First-principles data

Within HSE06 on r²SCAN geometries, an O atom (bonded to 2 Ga and 1 Zn at 1.83 to 1.97 Å) (the lower in coupling of 2 such) in amorphous oxide of Ga and Zn in the atomic ratio 5:1 (quenched structure 7, no defects) (remark: such values missed their lab check; a learned potential made the glass) is found to have a quadrupole coupling C_Q of ¹⁷O of 5.56 MHz.